compound; system; method; remark; orders of magnitude by which uptake on Ru(0001) is faster than on HfO2 at 150 °C; orders of magnitude by which uptake on Ru(0001) is faster than on HfO2 at 250 °C
bare Ru(0001) vs. a-HfO2 (6.7 OH/nm²); "initial uptake of tetrakis(tert-butoxo)hafnium after the inhibitor butylphosphonic acid (100 Pa; a full layer wherever it stays), at 10 Pa precursor"; transition-state theory on r²SCAN+rVV10 (no better than guessing on published processes); "this method missed its lab check on sticking probabilities; first steps on ideal surfaces, not a film's selectivity; one patch of a glass that a learned potential made; this approach missed its lab check on selectivity; uptake on HfO2 is rough; uptake on Ru(0001) may be too low"; -42.4; -34.0